Relaxed structures from a DFT study of an As dangling bond (backed by two Ga and one As) near the interface of Al2O3 on As-terminated GaAs(001)

They can include metastable forms and reference structures, such as a clean host or a free molecule. Learned potentials proposed many of the starting structures, and made any amorphous part.

A reaction's end (Al56As56Ga48H5O78, charge +1), relaxed in r2SCAN:
243
Lattice="11.3358 0 0 0 11.3358 0 -0.0883 -0.3394 31.3893" pbc="T T T"
As 9.606 3.459 0.076
As 1.148 6.571 0.306
As 7.498 7.281 0.324
As 0.851 0.377 0.394
As 4.206 4.11 0.467
H 0.089 5.499 0.507
H 5.342 5.105 0.605
As 10.308 10.005 0.562
As 4.828 10.139 0.732
As 6.563 0.54 0.925
Ga 8.568 5.275 1.421
Ga 11.128 2.507 1.658
Ga 2.659 5.423 1.867
Ga 0.016 8.064 1.854
Ga 5.879 8.182 1.898
Ga 2.719 10.973 1.902
Ga 5.476 2.522 1.981
Ga 8.589 10.924 2.103
As 7.092 3.982 3.088
As 9.815 6.672 3.149
As 1.318 3.835 3.162
As 4.237 6.811 3.171
As 9.923 1.159 3.332
As 1.413 9.476 3.3
As 4.051 1.111 3.351
As 7.133 9.539 3.466
Ga 5.638 5.336 4.572
Ga 11.266 5.298 4.582
Ga 2.688 2.552 4.743
Ga 8.421 2.574 4.651
Ga 2.85 8.116 4.716
Ga -0.013 10.976 4.681
Ga 5.605 11.021 4.714
Ga 8.534 8.047 4.752
As 4.213 3.949 6.041
As 1.379 6.68 6.038
As 1.354 1.059 6.125
As 7.041 1.118 6.066
As 9.868 3.933 6.072
As 7.023 6.693 6.091
As 9.922 9.546 6.089
As 4.209 9.585 6.109
Ga 5.613 2.523 7.477
Ga 11.259 2.483 7.505
Ga 2.794 5.319 7.502
Ga 8.453 5.311 7.518
Ga 0 8.123 7.481
Ga 5.635 8.156 7.501
Ga 2.794 10.995 7.538
Ga 8.467 10.988 7.47
As 4.226 1.097 8.902
As 9.86 1.061 8.913
As 1.369 3.889 8.899
As 7.032 3.899 8.913
As 9.887 6.742 8.889
As 4.206 6.752 8.905
As 1.382 9.54 8.908
As 7.057 9.576 8.895
Ga 2.796 2.489 10.33
Ga 8.442 2.48 10.332
Ga 5.634 5.345 10.317
Ga 11.281 5.31 10.309
Ga 8.473 8.149 10.316
Ga 2.795 8.151 10.347
Ga 11.282 10.945 10.31
Ga 5.655 11.019 10.314
As 1.377 1.026 11.689
As 4.219 3.941 11.717
As 9.825 3.94 11.724
As 1.37 6.701 11.729
As 7.069 6.733 11.743
As 4.225 9.605 11.703
As 9.856 9.553 11.749
As 7.071 1.064 11.768
Ga 11.238 2.443 13.019
Ga 5.673 2.564 13.117
Ga 11.248 8.077 13.125
Ga 5.666 8.212 13.089
Ga 2.788 5.309 13.176
Ga 2.819 10.999 13.153
Ga 8.478 10.973 13.224
Ga 8.434 5.323 13.255
As 1.346 3.761 14.438
As 9.939 1.086 14.543
As 4.246 1.185 14.489
As 4.273 6.808 14.507
As 1.368 9.484 14.466
As 7.022 9.534 14.618
As 7.022 3.883 14.692
As 9.896 6.718 14.673
Ga 11.217 5.025 15.91
Ga 2.813 8.17 15.929
Ga 0.098 10.969 15.901
Ga 5.648 11.126 15.904
Ga 2.785 2.49 15.994
Ga 5.473 5.305 16.025
Ga 8.525 2.424 16.084
Ga 8.526 8.216 16.119
As 1.905 6.053 17.018
As 9.559 10.145 17.131
As 3.69 10.193 17.147
As 1.837 0.604 17.393
As 3.689 4.335 17.44
As 7.031 1.013 17.541
As 10.12 3.575 17.502
As 7.042 6.683 17.487
H 5.934 2.099 17.723
H 1.406 6.267 18.436
Al 8.696 5.21 18.565
Al 10.046 9.844 19.39
Al 4.252 10.261 19.484
O 9.745 6.117 19.654
Al 6.409 7.396 19.704
O 10.915 8.332 19.934
O 5.085 8.737 20.005
O 5.314 0.288 20.077
O 8.188 4.349 20.136
O 8.422 10.137 20.108
O 2.735 1.992 20.236
O 2.253 7.504 20.207
O 2.587 10.314 20.162
Al 7.276 0.131 20.253
Al 1.486 0.573 20.366
O 5.485 3.249 20.402
O 5.142 6.259 20.43
Al 1.205 9.078 20.367
O 0.068 10.656 20.391
O 8.261 1.607 20.544
Al 4.449 1.796 20.546
O 0.267 1.965 20.58
O 0.365 4.635 20.59
Al 1.558 5.918 20.734
Al 3.958 7.554 20.682
Al 7.251 3.073 20.791
O 2.852 4.688 20.777
O 7.759 7.748 20.771
Al 1.544 3.271 20.898
Al 9.898 4.76 20.885
Al 9.605 7.425 20.882
Al 4.601 4.701 21.105
Al 9.992 1.666 21.256
Al 7.888 9.245 21.834
O 9.707 3.276 22.043
O 9.753 6.062 22.133
O 9.62 8.904 22.131
O 1.077 9.06 22.145
O 7.208 10.922 22.095
O 1.781 0.613 22.248
O 4.405 1.697 22.321
O 3.784 7.715 22.419
Al 10.948 10.129 22.352
O 10.153 0.41 22.476
O 1.349 6.37 22.466
O 7.017 2.918 22.574
O 1.499 3.439 22.848
O 4.855 4.538 22.828
Al 3.409 0.386 22.987
Al 2.087 7.916 22.981
O 4.148 10.237 22.968
O 6.701 8.522 23.153
Al 4.958 8.802 23.245
Al 5.453 2.611 23.414
Al 8.58 3.068 23.391
Al 1.352 1.795 23.523
Al 1.336 5.055 23.642
Al 7.519 0.231 23.721
Al 9.55 5.943 23.847
O 8.645 1.555 24.21
O 11.216 10.335 24.164
O 6.021 0.944 24.346
O 8.52 4.517 24.351
O 8.766 7.383 24.447
Al 10.054 0.412 24.492
O 2.743 1.13 24.468
O 8.663 10.422 24.541
O -0.021 1.801 24.574
Al 4.61 5.06 24.559
O 11.12 5.362 24.585
O 2.767 5.593 24.57
O 2.068 8.468 24.646
Al 6.752 7.662 24.802
O 4.945 3.322 24.918
O 4.939 8.226 24.919
O 6.298 5.927 25.019
Al 9.127 8.893 25.311
Al 0.789 9.51 25.364
Al 7.531 4.895 25.818
Al 3.495 8.992 25.773
O 4.258 10.588 25.938
Al 5.621 0.358 25.97
Al 2.857 0.525 26.142
O 7.586 8.518 26.248
Al -0.002 1.984 26.341
O 10.737 8.756 26.268
Al 10.839 5.089 26.38
Al 2.722 6.026 26.352
O 1.917 10.331 26.372
O 10.313 0.532 26.496
O 4.132 5.018 26.494
O 9.04 5.608 26.613
Al 4.748 3.373 26.684
O 4.463 1.513 26.818
O 1.71 1.828 26.826
O 6.993 0.057 26.914
O 10.668 3.466 26.935
O 6.577 3.814 26.919
O 1.111 5.624 26.948
O 3.164 7.676 26.94
Al 7.736 8.406 27.974
Al 11.129 8.711 28.079
Al 10.335 0.346 28.265
O 3.751 3.126 28.436
Al 8.87 5.641 28.393
O 7.463 6.739 28.489
Al 6.951 0.129 28.627
Al 1.706 2.347 28.555
O 9.426 8.624 28.605
Al 4.45 1.381 28.708
Al 6.83 3.563 28.69
O 1.034 7.629 28.668
Al 2.949 7.729 28.727
O 0.202 10.366 28.656
O 11.204 1.792 28.769
O 10.556 5.486 28.796
O 8.493 4.005 28.87
Al 1.034 5.745 28.874
O 5.147 -0.246 28.983
O 6.233 1.93 28.974
O 2.895 5.919 29.036
O 8.807 0.034 29.109
O 2.67 0.923 29.149
Al 10.564 3.552 29.142
O 1.112 3.897 29.175
O 7.125 9.537 29.215
O 5.665 4.877 29.299
O 4.845 7.793 29.264
O 2.942 9.441 29.357
Al 3.908 4.534 29.5
Al 1.747 10.753 29.571
Al 6.119 6.577 29.704
Al 4.755 9.543 29.724
Al 8.818 9.745 29.939
H 6.748 0.543 30.869

A reaction's end (Al56As56Ga48H5O78, charge +1), relaxed in r2SCAN:
243
Lattice="11.3358 0 0 0 11.3358 0 -0.0883 -0.3394 31.3893" pbc="T T T"
As 9.686 3.42 0.036
H 6.508 3.478 0.001
H 6.062 4.073 0.085
As 2.816 4.321 0.1
As 1.188 6.263 0.139
As 7.557 7.218 0.298
As 0.921 0.298 0.412
H -0.002 5.355 0.429
As 6.777 0.478 0.547
As 10.396 9.89 0.564
As 4.963 10.117 0.731
Ga 8.655 5.214 1.388
Ga 11.244 2.442 1.589
Ga 0.199 7.962 1.892
Ga 5.999 8.172 1.873
Ga 2.866 10.908 1.859
Ga 8.6 10.913 2.053
Ga 6.011 2.048 2.232
Ga 2.977 5.24 2.233
As 7.232 3.924 3.13
As 9.93 6.588 3.133
As 10.019 1.098 3.293
As 1.359 3.759 3.271
As 4.442 6.81 3.275
As 1.565 9.425 3.297
As 4.15 1.042 3.368
As 7.237 9.495 3.472
Ga 8.57 2.499 4.683
Ga -0.003 5.246 4.655
Ga 5.774 5.244 4.653
Ga 8.647 8.004 4.733
Ga 0.071 10.921 4.654
Ga 5.7 10.935 4.745
Ga 2.799 2.49 4.792
Ga 2.94 8.068 4.773
As 1.447 0.979 6.132
As 7.135 1.062 6.077
As 4.307 3.892 6.089
As 9.954 3.873 6.135
As 1.461 6.635 6.076
As 7.159 6.644 6.113
As 10.021 9.498 6.088
As 4.304 9.526 6.157
Ga 0.026 2.416 7.527
Ga 5.711 2.458 7.507
Ga 2.877 5.271 7.537
Ga 0.08 8.086 7.508
Ga 5.739 8.092 7.526
Ga 8.557 10.933 7.479
Ga 8.539 5.256 7.569
Ga 2.875 10.938 7.571
As 4.303 1.049 8.924
As 9.94 1.01 8.927
As 1.45 3.838 8.922
As 7.103 3.852 8.945
As 4.289 6.706 8.928
As 9.969 6.703 8.916
As 1.455 9.496 8.938
As 7.143 9.53 8.912
Ga 0.019 5.264 10.329
Ga 5.701 5.297 10.347
Ga 8.547 8.107 10.341
Ga 0.013 10.901 10.337
Ga 5.728 10.97 10.331
Ga 2.873 2.443 10.355
Ga 8.519 2.432 10.351
Ga 2.867 8.105 10.368
As 1.438 0.99 11.707
As 4.277 3.903 11.742
As 9.888 3.904 11.738
As 1.432 6.662 11.745
As 4.286 9.568 11.716
As 7.135 1.026 11.781
As 7.132 6.696 11.761
As 9.916 9.518 11.773
Ga 11.295 2.409 13.034
Ga 5.734 2.525 13.132
Ga -0.033 8.037 13.143
Ga 5.721 8.175 13.103
Ga 2.839 5.272 13.196
Ga 8.53 10.94 13.245
Ga 2.874 10.96 13.169
Ga 8.492 5.288 13.272
As 4.293 1.154 14.494
As 1.387 3.735 14.454
As 4.316 6.78 14.514
As 1.413 9.452 14.478
As 9.984 1.064 14.556
As 7.062 9.509 14.627
As 7.069 3.856 14.702
As 9.94 6.692 14.692
Ga 11.254 4.996 15.931
Ga 2.857 8.141 15.943
Ga 0.136 10.942 15.907
Ga 5.682 11.096 15.916
Ga 2.829 2.461 15.995
Ga 5.511 5.279 16.03
Ga 8.563 2.4 16.099
Ga 8.555 8.195 16.131
As 1.951 6.02 17.023
As 9.575 10.139 17.121
As 3.714 10.174 17.156
As 1.867 0.591 17.386
As 3.734 4.301 17.443
As 7.048 1.004 17.543
As 10.128 3.575 17.526
As 7.033 6.692 17.488
H 5.952 2.095 17.701
H 1.468 6.245 18.442
Al 8.68 5.219 18.56
Al 10.015 9.872 19.394
Al 4.222 10.282 19.501
O 9.717 6.137 19.646
Al 6.37 7.411 19.703
O 10.877 8.358 19.932
O 5.052 8.755 20.015
O 5.281 0.319 20.07
O 8.153 4.368 20.127
O 8.389 10.166 20.099
Al 7.243 0.158 20.25
O 2.694 2.016 20.245
O 2.21 7.528 20.207
O 2.553 10.34 20.166
Al 1.45 0.599 20.389
O 5.445 3.274 20.4
O 5.1 6.277 20.424
Al 1.166 9.105 20.368
O 0.035 10.685 20.386
O 8.223 1.636 20.541
Al 4.411 1.821 20.549
O 0.227 1.991 20.584
O 0.323 4.66 20.599
Al 1.514 5.944 20.746
Al 3.915 7.573 20.682
Al 7.21 3.1 20.79
O 2.808 4.714 20.773
O 7.724 7.775 20.756
Al 1.501 3.298 20.911
Al 9.857 4.785 20.887
Al 9.565 7.451 20.871
Al 4.556 4.722 21.106
Al 9.951 1.695 21.26
Al 7.846 9.269 21.827
O 9.661 3.304 22.045
O 9.689 6.092 22.12
O 9.578 8.931 22.124
O 1.032 9.088 22.142
O 7.167 10.95 22.086
O 1.733 0.644 22.261
O 4.37 1.722 22.323
O 3.737 7.741 22.417
Al 10.902 10.155 22.359
O 10.108 0.436 22.473
O 1.299 6.401 22.472
O 6.969 2.939 22.569
O 4.795 4.562 22.829
O 1.451 3.471 22.858
O 4.108 10.273 22.938
Al 3.366 0.419 22.993
Al 2.04 7.946 22.984
O 6.656 8.546 23.13
Al 4.917 8.839 23.223
Al 5.408 2.64 23.419
Al 8.53 3.096 23.39
Al 1.303 1.83 23.541
Al 7.471 0.26 23.714
Al 1.275 5.09 23.659
Al 9.468 5.973 23.83
O 8.598 1.584 24.205
O 11.158 10.362 24.166
O 8.433 4.55 24.336
O 5.984 0.968 24.367
O 8.704 7.419 24.438
Al 10.003 0.442 24.502
O 2.708 1.174 24.467
O 8.605 10.452 24.538
O 11.264 1.829 24.59
Al 4.534 5.091 24.562
O 11.027 5.372 24.555
O 2.702 5.637 24.589
O 2.022 8.537 24.631
Al 6.697 7.699 24.792
O 4.91 3.355 24.921
O 4.9 8.283 24.899
O 6.22 5.968 25.008
Al 9.07 8.926 25.31
Al 0.738 9.554 25.373
Al 3.457 9.046 25.739
Al 7.437 4.923 25.804
O 4.212 10.635 25.933
Al 5.593 0.387 26.002
Al 2.813 0.576 26.141
O 7.527 8.557 26.242
Al 10.726 5.131 26.347
O 10.675 8.797 26.269
Al -0.068 2.011 26.368
Al 2.665 6.064 26.407
O 1.858 10.398 26.371
O 10.243 0.551 26.489
O 4.076 5.042 26.481
O 8.931 5.641 26.591
Al 4.691 3.401 26.685
O 4.415 1.549 26.822
O 1.664 1.894 26.797
O 10.543 3.502 26.918
O 6.504 3.859 26.941
O 0.986 5.719 26.863
O 3.111 7.753 26.902
O 6.932 0.094 26.998
Al 7.661 8.458 27.971
Al 11.042 8.756 28.081
Al 10.263 0.358 28.261
O 3.702 3.171 28.438
Al 8.766 5.687 28.372
Al 1.678 2.402 28.527
O 7.366 6.785 28.473
O 9.345 8.669 28.614
Al 6.883 0.178 28.726
Al 4.395 1.413 28.705
O 11.149 1.816 28.7
Al 6.74 3.608 28.714
O 10.457 5.551 28.727
O 0.959 7.691 28.661
Al 2.877 7.799 28.676
O 0.147 10.402 28.651
Al 0.932 5.806 28.762
O 2.799 5.98 28.768
O 8.409 4.054 28.89
O 5.074 -0.212 29.012
O 6.157 1.976 29.003
Al 10.491 3.586 28.994
O 0.997 3.961 28.982
O 8.761 0.044 29.145
O 2.612 0.958 29.108
O 7.04 9.543 29.242
O 5.566 4.917 29.34
O 4.764 7.793 29.287
O 2.904 9.48 29.346
Al 3.789 4.662 29.429
Al 1.707 10.786 29.53
Al 6.06 6.606 29.721
Al 4.724 9.555 29.732
Al 8.737 9.765 29.99

A reaction's end (Al56As56Ga48H5O78, charge +1), relaxed in HSE06:
243
Lattice="11.3358 0 0 0 11.3358 0 -0.0883 -0.3394 31.3893" pbc="T T T"
As 9.61 3.466 0.038
As 1.123 6.542 0.282
As 7.51 7.304 0.312
As 0.842 0.375 0.389
As 4.228 4.138 0.462
H 0.066 5.474 0.514
H 5.359 5.139 0.603
As 10.317 10.017 0.555
As 4.83 10.144 0.733
As 6.555 0.535 0.918
Ga 8.574 5.281 1.394
Ga 11.123 2.521 1.637
Ga 0.016 8.061 1.829
Ga 2.655 5.428 1.851
Ga 5.88 8.179 1.89
Ga 2.716 10.974 1.895
Ga 5.478 2.529 1.967
Ga 8.589 10.928 2.095
As 1.318 3.837 3.147
As 7.098 3.989 3.071
As 9.813 6.675 3.131
As 4.233 6.814 3.159
As 4.052 1.116 3.336
As 9.925 1.167 3.317
As 1.409 9.473 3.284
As 7.131 9.543 3.455
Ga 8.422 2.58 4.639
Ga 5.639 5.338 4.559
Ga 11.266 5.302 4.569
Ga 2.688 2.556 4.734
Ga 2.85 8.121 4.709
Ga 8.535 8.05 4.741
Ga -0.013 10.979 4.666
Ga 5.604 11.027 4.703
As 4.215 3.953 6.032
As 1.378 6.684 6.029
As 1.353 1.061 6.116
As 7.042 1.123 6.056
As 9.87 3.938 6.063
As 7.023 6.696 6.081
As 4.209 9.591 6.102
As 9.922 9.552 6.079
Ga 5.614 2.527 7.472
Ga 11.259 2.487 7.499
Ga 2.795 5.323 7.497
Ga 8.454 5.315 7.513
Ga 0.001 8.128 7.475
Ga 5.636 8.161 7.495
Ga 2.795 11 7.534
Ga 8.467 10.993 7.465
As 4.227 1.101 8.9
As 9.861 1.065 8.911
As 1.371 3.892 8.897
As 7.033 3.903 8.911
As 9.889 6.747 8.886
As 4.207 6.756 8.903
As 1.383 9.545 8.906
As 7.058 9.58 8.893
Ga 2.798 2.493 10.332
Ga 8.443 2.485 10.334
Ga 5.635 5.35 10.318
Ga 11.283 5.314 10.309
Ga 2.795 8.155 10.348
Ga 8.475 8.154 10.315
Ga 5.656 11.024 10.315
Ga 11.283 10.95 10.311
As 1.378 1.03 11.693
As 4.22 3.945 11.721
As 9.826 3.946 11.729
As 1.372 6.704 11.733
As 7.074 6.736 11.745
As 4.224 9.611 11.707
As 7.072 1.066 11.774
As 9.856 9.559 11.753
Ga 11.238 2.448 13.025
Ga 5.676 2.567 13.124
Ga 11.247 8.082 13.129
Ga 5.672 8.219 13.089
Ga 2.792 5.312 13.184
Ga 2.82 11.006 13.163
Ga 8.479 10.977 13.235
Ga 8.434 5.327 13.263
As 1.348 3.765 14.447
As 4.247 1.189 14.502
As 4.282 6.812 14.508
As 1.368 9.489 14.474
As 9.943 1.09 14.557
As 7.024 9.537 14.629
As 7.027 3.882 14.703
As 9.895 6.726 14.683
Ga 11.215 5.031 15.915
Ga 2.818 8.169 15.925
Ga 0.096 10.968 15.917
Ga 5.651 11.129 15.916
Ga 2.785 2.494 16.004
Ga 5.479 5.309 16.03
Ga 8.529 2.425 16.103
Ga 8.528 8.224 16.135
As 1.918 6.055 17.006
As 3.678 10.202 17.148
As 9.531 10.178 17.141
As 1.846 0.599 17.404
As 3.686 4.35 17.439
As 10.131 3.578 17.517
As 7.048 6.679 17.499
As 7.029 1.015 17.56
H 5.932 2.101 17.743
H 1.443 6.311 18.42
Al 8.701 5.207 18.577
Al 10.037 9.843 19.399
Al 4.24 10.253 19.486
O 9.742 6.115 19.673
Al 6.399 7.389 19.714
O 10.902 8.334 19.936
O 5.067 8.723 19.999
O 5.304 0.278 20.081
O 8.191 4.342 20.143
O 8.412 10.132 20.113
O 2.732 1.986 20.248
O 2.239 7.488 20.227
O 2.575 10.3 20.166
Al 7.274 0.13 20.251
Al 1.484 0.566 20.377
O 5.485 3.24 20.41
O 5.131 6.252 20.441
Al 1.191 9.071 20.378
O 0.062 10.651 20.404
O 8.265 1.601 20.549
Al 4.446 1.788 20.553
O 0.266 1.958 20.589
O 0.366 4.629 20.606
Al 3.947 7.546 20.688
Al 7.254 3.066 20.794
O 2.85 4.676 20.796
Al 1.559 5.903 20.767
O 7.749 7.747 20.779
Al 1.54 3.261 20.915
Al 9.896 4.76 20.897
Al 9.596 7.424 20.894
Al 4.599 4.69 21.113
Al 9.992 1.662 21.265
Al 7.882 9.246 21.833
O 9.703 3.271 22.046
O 9.752 6.059 22.147
O 9.612 8.903 22.131
O 7.207 10.921 22.096
O 1.065 9.049 22.152
O 1.781 0.612 22.256
O 4.406 1.69 22.326
O 3.781 7.718 22.422
Al 10.94 10.125 22.353
O 10.155 0.409 22.483
O 1.348 6.363 22.49
O 7.017 2.91 22.573
O 4.856 4.52 22.833
O 1.489 3.434 22.864
Al 3.408 0.385 22.993
Al 2.086 7.913 22.984
O 4.134 10.233 22.98
O 6.695 8.526 23.157
Al 4.954 8.805 23.251
Al 5.452 2.613 23.41
Al 8.577 3.064 23.39
Al 1.348 1.789 23.53
Al 7.523 0.232 23.718
Al 1.33 5.048 23.664
Al 9.549 5.935 23.863
O 8.648 1.553 24.209
O 11.208 10.327 24.165
O 6.027 0.939 24.346
O 8.509 4.512 24.345
O 8.766 7.38 24.449
Al 10.054 0.409 24.492
O 2.741 1.131 24.47
O 8.664 10.424 24.541
O -0.019 1.792 24.587
Al 4.61 5.049 24.562
O 11.114 5.351 24.609
O 2.772 5.582 24.574
O 2.066 8.463 24.646
Al 6.751 7.665 24.801
O 4.958 3.317 24.92
O 4.941 8.235 24.923
O 6.292 5.93 25.014
Al 9.129 8.893 25.304
Al 0.788 9.506 25.359
Al 7.52 4.892 25.808
Al 3.491 8.997 25.769
O 4.256 10.593 25.939
Al 5.62 0.359 25.967
Al 2.859 0.52 26.137
O 7.594 8.518 26.245
O 10.739 8.754 26.265
Al 0.001 1.973 26.354
Al 10.838 5.089 26.415
Al 2.732 6.024 26.35
O 1.923 10.323 26.36
O 10.314 0.527 26.5
O 4.136 5.009 26.488
O 9.026 5.593 26.599
Al 4.755 3.369 26.682
O 4.463 1.513 26.815
O 1.715 1.818 26.825
O 6.984 0.056 26.913
O 6.575 3.815 26.916
O 1.127 5.616 26.942
O 3.169 7.676 26.934
O 10.673 3.456 26.959
Al 7.747 8.41 27.968
Al 11.134 8.708 28.073
Al 10.341 0.336 28.265
O 3.761 3.124 28.435
Al 8.86 5.635 28.375
Al 1.715 2.34 28.55
O 7.469 6.746 28.483
Al 6.953 0.122 28.621
O 9.433 8.625 28.601
Al 4.458 1.379 28.7
Al 6.825 3.564 28.683
O 10.561 5.483 28.723
O 1.039 7.625 28.659
Al 2.951 7.729 28.719
O 0.208 10.359 28.654
O 11.219 1.778 28.757
O 8.483 4.012 28.865
Al 1.044 5.742 28.859
O 5.151 -0.246 28.987
O 6.234 1.93 28.968
O 2.901 5.921 29.031
O 8.811 0.031 29.104
O 2.678 0.923 29.149
Al 10.579 3.545 29.089
O 1.117 3.892 29.157
O 7.136 9.54 29.204
O 5.67 4.885 29.293
O 4.844 7.799 29.264
O 2.939 9.439 29.357
Al 3.916 4.538 29.49
Al 1.749 10.755 29.568
Al 6.124 6.587 29.698
Al 4.747 9.545 29.725
Al 8.822 9.745 29.931
H 6.733 0.548 30.864

A reaction's end (Al56As56Ga48H5O78, charge +1), relaxed in HSE06:
243
Lattice="11.3358 0 0 0 11.3358 0 -0.0883 -0.3394 31.3893" pbc="T T T"
H 6.096 3.363 0.025
As 9.679 3.412 0
As 2.748 4.363 0.083
As 1.131 6.268 0.088
H 5.76 4 0.231
As 7.573 7.229 0.284
As 0.923 0.291 0.409
H 11.276 5.366 0.385
As 6.791 0.46 0.532
As 10.411 9.898 0.556
As 4.981 10.117 0.729
Ga 8.657 5.21 1.358
Ga 11.252 2.455 1.559
Ga 2.877 10.903 1.848
Ga 0.208 7.951 1.856
Ga 6.012 8.167 1.864
Ga 8.615 10.907 2.042
Ga 6.043 2.034 2.226
Ga 2.999 5.232 2.231
As 7.253 3.923 3.118
As 9.934 6.585 3.109
As 10.035 1.104 3.273
As 1.363 3.758 3.257
As 4.458 6.809 3.271
As 1.571 9.414 3.275
As 4.162 1.042 3.35
As 7.246 9.494 3.463
Ga 0.001 5.249 4.641
Ga 5.791 5.238 4.647
Ga 0.082 10.918 4.632
Ga 8.589 2.497 4.674
Ga 8.659 7.999 4.719
Ga 5.707 10.936 4.732
Ga 2.809 2.488 4.781
Ga 2.946 8.067 4.764
As 1.456 0.975 6.119
As 7.146 1.062 6.066
As 4.316 3.89 6.08
As 9.967 3.875 6.128
As 1.468 6.633 6.066
As 7.171 6.643 6.106
As 4.313 9.526 6.147
As 10.031 9.498 6.074
Ga 0.038 2.414 7.52
Ga 5.722 2.457 7.501
Ga 2.887 5.271 7.532
Ga 0.09 8.088 7.499
Ga 5.749 8.092 7.519
Ga 8.567 10.932 7.47
Ga 8.551 5.255 7.566
Ga 2.885 10.938 7.565
As 4.313 1.049 8.92
As 9.949 1.01 8.923
As 1.461 3.837 8.919
As 7.113 3.851 8.943
As 4.298 6.707 8.924
As 9.981 6.705 8.913
As 1.464 9.497 8.934
As 7.152 9.531 8.907
Ga 0.03 5.265 10.328
Ga 5.71 5.298 10.347
Ga 8.557 8.108 10.339
Ga 0.023 10.902 10.336
Ga 5.738 10.971 10.33
Ga 2.883 2.443 10.356
Ga 8.53 2.432 10.351
Ga 2.876 8.106 10.368
As 1.447 0.991 11.71
As 4.287 3.904 11.745
As 9.896 3.908 11.741
As 1.442 6.663 11.749
As 4.293 9.571 11.719
As 7.145 1.025 11.784
As 7.144 6.696 11.761
As 9.924 9.522 11.776
Ga -0.033 2.411 13.038
Ga 5.745 2.525 13.137
Ga -0.026 8.039 13.146
Ga 5.735 8.178 13.1
Ga 2.85 5.274 13.203
Ga 2.881 10.963 13.177
Ga 8.5 5.29 13.28
Ga 8.54 10.942 13.255
As 4.301 1.155 14.503
As 1.395 3.738 14.462
As 4.332 6.783 14.514
As 1.419 9.454 14.486
As 9.994 1.067 14.568
As 7.071 9.509 14.636
As 7.081 3.854 14.712
As 9.947 6.697 14.702
Ga 11.259 5.001 15.939
Ga 2.868 8.138 15.937
Ga 0.139 10.939 15.922
Ga 5.691 11.096 15.927
Ga 2.836 2.462 16.001
Ga 5.524 5.281 16.032
Ga 8.574 2.4 16.117
Ga 8.563 8.199 16.146
As 1.973 6.019 17.011
As 9.552 10.171 17.129
As 3.708 10.182 17.154
As 1.883 0.584 17.394
As 3.739 4.313 17.44
As 10.141 3.579 17.543
As 7.042 6.688 17.499
As 7.051 1.005 17.559
H 5.956 2.095 17.717
H 1.519 6.283 18.429
Al 8.687 5.217 18.572
Al 10.007 9.873 19.401
Al 4.211 10.277 19.501
O 9.715 6.137 19.665
Al 6.36 7.406 19.711
O 10.866 8.362 19.933
O 5.035 8.743 20.008
O 5.272 0.312 20.073
O 8.156 4.364 20.133
O 8.381 10.163 20.105
Al 7.243 0.159 20.25
O 2.196 7.514 20.224
O 2.542 10.328 20.168
O 2.692 2.012 20.257
Al 1.449 0.594 20.402
O 5.445 3.268 20.407
O 5.09 6.273 20.436
Al 1.154 9.1 20.378
O 0.031 10.682 20.397
O 8.226 1.633 20.546
Al 4.409 1.815 20.556
O 0.228 1.986 20.595
O 0.323 4.657 20.615
Al 3.905 7.568 20.687
Al 7.214 3.095 20.792
O 2.806 4.705 20.79
Al 1.515 5.933 20.778
O 7.713 7.777 20.762
Al 1.497 3.291 20.928
Al 9.855 4.787 20.899
Al 9.556 7.452 20.882
Al 4.553 4.713 21.113
Al 9.951 1.694 21.268
Al 7.841 9.272 21.827
O 9.657 3.302 22.047
O 9.686 6.092 22.134
O 9.569 8.93 22.124
O 1.02 9.081 22.148
O 7.166 10.951 22.087
O 1.737 0.645 22.269
O 4.373 1.718 22.327
O 3.734 7.747 22.419
Al 10.893 10.152 22.358
O 10.108 0.435 22.477
O 1.298 6.398 22.494
O 6.969 2.935 22.567
O 4.795 4.543 22.834
O 1.442 3.471 22.873
Al 3.368 0.423 23
Al 2.04 7.948 22.986
O 4.092 10.27 22.953
O 6.65 8.553 23.133
Al 4.913 8.844 23.229
Al 5.407 2.651 23.413
Al 8.526 3.095 23.388
Al 1.303 1.827 23.546
Al 7.473 0.265 23.711
Al 1.267 5.088 23.68
Al 9.463 5.969 23.845
O 8.602 1.585 24.201
O 11.149 10.355 24.164
O 8.419 4.549 24.33
O 5.99 0.966 24.37
O 8.7 7.421 24.442
Al 10.003 0.44 24.498
O 2.709 1.181 24.468
O 8.604 10.458 24.539
O -0.068 1.819 24.596
Al 4.533 5.084 24.566
O 11.019 5.369 24.575
O 2.707 5.628 24.59
O 2.02 8.535 24.63
Al 6.696 7.706 24.792
O 4.929 3.356 24.925
O 4.902 8.297 24.904
O 6.212 5.975 25.004
Al 9.07 8.931 25.304
Al 0.736 9.553 25.366
Al 3.452 9.059 25.735
Al 7.423 4.923 25.794
O 4.213 10.646 25.939
Al 5.594 0.395 26.004
Al 2.816 0.576 26.137
O 7.533 8.563 26.241
O 10.675 8.802 26.265
Al -0.065 2.002 26.372
Al 10.723 5.134 26.378
Al 2.672 6.068 26.401
O 1.866 10.392 26.354
O 10.245 0.549 26.491
O 4.075 5.038 26.476
O 8.914 5.628 26.577
Al 4.695 3.403 26.687
O 4.415 1.556 26.823
O 1.668 1.887 26.795
O 10.546 3.493 26.924
O 6.498 3.869 26.945
O 1 5.715 26.854
O 3.117 7.757 26.893
O 6.922 0.108 27.01
Al 7.67 8.465 27.968
Al 11.044 8.763 28.072
Al 10.268 0.358 28.258
O 3.706 3.175 28.44
Al 8.754 5.682 28.353
Al 1.685 2.401 28.519
O 7.369 6.794 28.467
O 0.963 7.696 28.642
O 9.352 8.674 28.611
O 0.152 10.403 28.646
Al 6.883 0.181 28.735
Al 4.399 1.417 28.702
O 11.162 1.812 28.69
Al 6.73 3.618 28.715
O 10.46 5.547 28.652
Al 0.938 5.812 28.744
Al 2.878 7.806 28.663
O 2.803 5.991 28.76
O 8.393 4.069 28.896
O 5.076 -0.205 29.024
O 6.152 1.987 29.014
Al 10.507 3.583 28.966
O 1.005 3.962 28.967
O 8.768 0.048 29.142
O 2.617 0.963 29.108
O 7.052 9.549 29.236
O 4.765 7.802 29.284
O 2.903 9.483 29.343
Al 3.782 4.669 29.425
O 5.561 4.924 29.356
Al 1.71 10.792 29.525
Al 6.062 6.617 29.716
Al 4.719 9.559 29.732
Al 8.743 9.773 29.983
